Simulation summary

Within r2SCAN+U, monoclinic CsCuF6Zn (space group Cm) is found to have a heat of formation of -2.34 eV per atom.
monoclinic Mg3O5Ta (space group P21/m) was studied in DFT-r2SCAN, where its crystal density equals 5.99 g/cm^3, its energy relative to the most stable decomposition products equals 146 meV per atom and its crystal binding energy relative to isolated atoms equals 5.88 eV per atom.
cubic Co3Ni (space group Fm-3m) was studied in DFT-r2SCAN, where its magnetic moment equals 1.60 μB per atom.
triclinic Be5O24Si6Zn7 (space group P1) was studied in G0W0 with the Bethe-Salpeter equation (from r2SCAN), where its computed optical bandgap at the G0W0/BSE level equals 6.31 eV, its lowest G₀W₀-BSE excitation energy at Q = 0 equals 6.31 eV and its computed Eb of the optical-gap exciton equals 0.69 eV.